Computed values

* a-SiO2 with 4.1 surface OH sites per nm², band of the antisymmetric Si-O stretch of O bonded to two Si (mixed with the rock of CH3 bonded to N; one mode per cell) at the reacting site after the step O-H* + SiMe3(NMe2) → O-SiMe2(NMe2)* + CH4, supercell cross-section 1.5 nm²: r2SCAN+rVV10 (remark: such values missed their lab check in r2SCAN+rVV10; one small patch, and a learned potential made the glass; noisy force constants; the product may have lower forms) ν̃_harm 1133 cm-1, ω_harm (D in place of H) 1133 cm-1
* interstitial O2 in a-InGaZnO with In:Ga:Zn = 2:3:1, site next to a void, relaxing at q = 0 to triplet O2 with no O–metal bonds: HSE (remark: a learned potential made the glass; not checked against measurements, and a related check on crystals missed; one site in one model) effective two-electron correlation energy (U_eff) -0.93 eV